crystal	symmetry	case	functional	result
YAl3O6 (yttrium aluminum oxide)	C2/c	-	r2SCAN	cell volume per atom 10.7 A^3/atom
Zr5Sn3S (zirconium tin sulfide)	P6_3/mcm	(10-11)-oriented surface	r2SCAN	workfunction 3.64 eV
Sr2MgPt7P3 (strontium magnesium platinum phosphide)	I-4m2	-	r2SCAN	shear modulus μ 57 GPa; Young's modulus E 152 GPa
layered perovskite BaLa2In2O7	-	-	r2SCAN	E_form -2.82 eV per atom